Task: estimate the DFT (PBEsol) result for Ba3HfZr2O9 (space group P-3m1).
Answer: shear modulus (Hill average) 100.5 GPa, Young's modulus (Hill average) 250.8 GPa, elastic constant C11 294.0 GPa, elastic constant C12 94.80 GPa and elastic constant C13 106.8 GPa

Q: What does PET-MAD-S 1.6 (machine-learned potential) give for Mo6IrPt (space group P4/mmm)?
A: The shear modulus (Hill average) is 65.70 GPa, the Young's modulus (Hill average) is 181.1 GPa, the elastic constant C11 is 279.9 GPa, the elastic constant C12 is 227.7 GPa, the elastic constant C13 is 232.1 GPa and the elastic constant C33 is 285.2 GPa.

Task: estimate the PET-OMat-S (machine-learned potential) result for Sr2AuAl (space group R3m).
Answer: shear modulus (Hill average) 8.68 GPa, Young's modulus (Hill average) 22.62 GPa, elastic constant C11 44.42 GPa, elastic constant C12 21.43 GPa, elastic constant C13 10.74 GPa and elastic constant C33 19.06 GPa

Q: What does PET-MAD-S 1.6 (machine-learned potential) give for Sc4BS3 (space group Cmmm)?
A: The shear modulus (Hill average) is 68.45 GPa, the Young's modulus (Hill average) is 165.2 GPa, the Poisson's ratio (Hill average) is 0.207, the longitudinal speed of sound in a polycrystal is 7.339 km/s, the transverse speed of sound in a polycrystal is 4.461 km/s and the elastic Debye temperature is 567.3 K.

Task: estimate the PET-MAD-S 1.6 (machine-learned potential) result for V2In2N (space group R-3m).
Answer: shear modulus (Hill average) 54.21 GPa, Young's modulus (Hill average) 139.6 GPa, elastic constant C11 170.4 GPa, elastic constant C12 88.64 GPa, elastic constant C13 58.90 GPa and elastic constant C33 233.8 GPa

Task: estimate the MACE-MPA-0 (machine-learned potential) result for MoPt2Al (space group P4/mmm).
Answer: shear modulus (Hill average) 83.74 GPa, Young's modulus (Hill average) 223.6 GPa, elastic constant C11 323.9 GPa, elastic constant C12 191.9 GPa, elastic constant C13 190.8 GPa and elastic constant C33 256.1 GPa

Task: estimate the DFT (PBEsol) result for NaLaIn2Cl6 (space group R3).
Answer: shear modulus (Hill average) 4.71 GPa, Young's modulus (Hill average) 12.84 GPa, elastic constant C11 27.24 GPa, elastic constant C12 19.53 GPa, elastic constant C13 11.58 GPa and elastic constant C33 14.42 GPa

Q: What does DFT (PBEsol) give for CsSnGaCl6 (space group P312)?
A: The shear modulus (Hill average) is 3.02 GPa, the Young's modulus (Hill average) is 8.49 GPa, the elastic constant C11 is 24.26 GPa, the elastic constant C12 is 20.69 GPa and the elastic constant C13 is 10.13 GPa.

Task: estimate the DFT (PBEsol) result for Cd3Sn3S4Se2 (space group P3m1).
Answer: shear modulus (Hill average) 28.72 GPa, Young's modulus (Hill average) 75.62 GPa, elastic constant C11 103.2 GPa, elastic constant C12 48.48 GPa, elastic constant C13 53.70 GPa and elastic constant C33 99.10 GPa

Q: What does rigid-ion Morse (force field) give for Ca2SiO4 (space group P2_1/m) (remark: doubtful)?
A: The shear modulus (Hill average) is 44.56 GPa, the Young's modulus (Hill average) is 116.7 GPa, the energy relative to the Pnma structure is -2.60 meV/atom, the Poisson's ratio (Hill average) is 0.310, the longitudinal speed of sound in a polycrystal is 7.238 km/s and the transverse speed of sound in a polycrystal is 3.798 km/s.
In the lab, Ca2SiO4 (phase not stated) shows a Young's modulus of 140 GPa.

Q: What does PET-MAD-S 1.6 (machine-learned potential) give for MoRuAl (space group I4mm)?
A: The shear modulus (Hill average) is 100.9 GPa, the Young's modulus (Hill average) is 256.1 GPa, the elastic constant C11 is 301.6 GPa, the elastic constant C12 is 120.8 GPa, the elastic constant C13 is 141.5 GPa and the elastic constant C33 is 252.2 GPa.

Task: estimate the PET-OMat-S (machine-learned potential) result for MnInGaTe4 (space group I-4) (remark: not the ground state).
Answer: shear modulus (Hill average) 13.17 GPa, Young's modulus (Hill average) 33.46 GPa, elastic constant C11 33.53 GPa, elastic constant C12 19.66 GPa, elastic constant C13 18.32 GPa and elastic constant C33 38.73 GPa